DFT results

Q: What does PBE give for orthopyroxene-type manganese metagermanate (remark: in its own antiferromagnetic order)?
A: The magnetic moment is 0.00 μB/atom.

Task: estimate the PBE+D3 result for 1T-NiTe2 (P-3m1) (remark: D3 may have made this false).
Answer: magnetic moment 0.00 μB/atom